First-principles data

crystal; case; theory; remark; result
interstitial O in amorphous InGaZnO4 of low density (4.75 g/cm³); at a site where it rests at charge 0 as a peroxide ion, with O bonded to Ga at 1.90 Å, Ga at 1.95 Å, and O bonded to Zn at 2.07 Å, In at 2.33 Å; HSE06 (relaxed in HSE06); "a learned potential made the glass; not checked against measurements, and a related check on crystals missed; one site in one model"; effective correlation energy U -0.32 eV
substitutional nitrogen impurity (N_O) in amorphous In-Ga-Zn-O of composition In:Ga:Zn = 1:4:1; O site originally coordinated by three Ga atoms at 1.88, 1.89 and 2.00 Å; DD-PBE0; "a learned potential made the glass; not checked against measurements, and a related check on crystals missed; a single hole may be bound too weakly; one site in one model; may include the glass's own relaxation; includes a lasting rearrangement of the glass"; effective correlation energy U -0.29 eV
interstitial H near the SiO2/Al0.25Ga0.75N interfaces on both polar faces; 4.8 Å into the Al0.25Ga0.75N from interface 2, the N face, (000-1), of Al0.25Ga0.75N against SiO2, bonded to 1 N at charge +1, bonded to 2 Al + 1 Ga at charge -1; r2SCAN; "one site in one model; the same calculation in HSE06 missed its lab check"; spacing of the (q/q−1) and (q+1/q) charge transition levels, U_eff = ε(q/q−1) − ε(q+1/q), at q = 0 -1.92 eV
interstitial O in non-crystalline In-Ga oxide of metal ratio In:Ga = 1:1; at a site where it rests at charge 0 as a peroxide ion, with O bonded to Ga at 1.97 Å, In at 2.23 Å, In at 2.53 Å, and O bonded to Ga at 1.85 Å, In at 2.34 Å; HSE06 (relaxed in HSE06); "a learned potential made the glass; not checked against measurements, and a related check on crystals missed; one site in one model"; effective correlation energy U -1.20 eV
O2 as a molecular interstitial in an amorphous oxide with cation composition Ga:Zn = 2:1; site bordering a void, geometry at charge 0: spin-triplet O2, one O without metal bonds, the other with d(O–Zn) = 2.49 Å; HISS; "a learned potential made the glass; not checked against measurements, and a related check on crystals missed; one site in one model"; effective correlation energy U 0.18 eV
intact O2 molecule in the interstitial space of amorphous In–Ga–Zn oxide (In/Ga/Zn = 2/1/3); at a site next to a void, relaxing in charge state 0 to triplet O2 with one O–Zn bond of 2.15 Å and the other O not bonded to any metal; DD-PBE0; "a learned potential made the glass; not checked against measurements, and a related check on crystals missed; one site in one model"; effective correlation energy U 0.74 eV
H interstitial near the Si(001) interface with Si3N4; 0.3 Å into the Si from interface 2, bonded to 1 N at charge +1, bonded to 1 N at charge -1; r2SCAN; "one site in one model; the H stays a proton, with its electrons on the stack's own atoms; the same calculation in HSE06 missed its lab check"; spacing of the (q/q−1) and (q+1/q) charge transition levels, U_eff = ε(q/q−1) − ε(q+1/q), at q = 0 0.41 eV
substitutional nitrogen impurity (N_O) in amorphous In-Ga-Zn-O of composition In:Ga:Zn = 5:1:6; O site with In–O bonds of 2.03 and 2.09 Å and Zn–O bonds of 2.05 and 2.44 Å before substitution; HISS; "a learned potential made the glass; not checked against measurements, and a related check on crystals missed; a single hole may be bound too weakly; one site in one model"; effective correlation energy U -0.12 eV
H interstitial near the Si(001) interface with Si4O5N2; 0.5 Å into the Si from interface 2, bonded to 1 N at charge +1, bonded to 1 Si at charge -1; HISS; "one site in one model; its depth differs with its charge; the same calculation in HSE06 missed its lab check"; spacing of the (q/q−1) and (q+1/q) charge transition levels, U_eff = ε(q/q−1) − ε(q+1/q), at q = 0 -0.72 eV
substitutional nitrogen impurity (N_O) in an amorphous oxide of In and Ga in the atomic ratio 1:2; O site, originally CN = 3 with r(O–Ga) = 1.84, 1.88 Å and r(O–In) = 2.17 Å; HSE06 (relaxed in HSE06); "a learned potential made the glass; not checked against measurements, and a related check on crystals missed; one site in one model; includes a lasting rearrangement of the glass"; effective correlation energy U -0.20 eV
an O vacancy near the interface of nitrided SiO2 on the polar faces of 4H-SiC; 3.0 Å into the amorphous SiO2 from interface 1, the Si face, (0001), of 4H-SiC against nitrided SiO2, at a site bonded to 2 Si; HISS; "one site in one model; a lower state of another sort isn't counted; the same calculation in HSE06 missed its lab check"; spacing of the (q/q−1) and (q+1/q) charge transition levels, U_eff = ε(q/q−1) − ε(q+1/q), at q = +1 -0.65 eV
threefold-coordinated Si atom with one dangling bond and three N neighbours, near the interface between Si3N4 and the polar faces of Al0.25Ga0.75N; Al0.25Ga0.75N(000-1)/a-Si3N4, N face, interface 2, distance 1.0 Å into a-Si3N4; HISS; "one site in one model; the same calculation in HSE06 missed its lab check"; spacing of the (q/q−1) and (q+1/q) charge transition levels, U_eff = ε(q/q−1) − ε(q+1/q), at q = 0 0.45 eV